Zn(ads) on Ru(0001) predosed with O to 11.8 atoms per nm², A = 1.02 nm²
functional: rev-vdW-DF2
net Bader charge on the adsorbate: 0.55 e
work function change on adsorption: -0.80 eV
highest harmonic wavenumber of the adsorbate: 123 cm-1

HCl adsorbed on Pt(111)-(2×2)-O with 0.25 ML O in fcc hollows, undissociated, 0.94 molecules/nm²
functional: r2SCAN+rVV10
remark: at best metastable, as a reacted form is lower in r2SCAN+rVV10
net Bader charge on the adsorbate: 0.10 e
work function change on adsorption: -0.33 eV